DFT results

| Compound | Symmetry | Method | Electron mass (at 17° from [110]) [m_e] | Electron mass (at 21° from c) [m_e] | Electron mass (at 25° from the normal to the ac plane) [m_e] |
|---|---|---|---|---|---|
| triclinic Na₃BiO(OH)₄·2H₂O | P-1 | r2SCAN+rVV10 | 1.2 | 2.0 | 3.2 |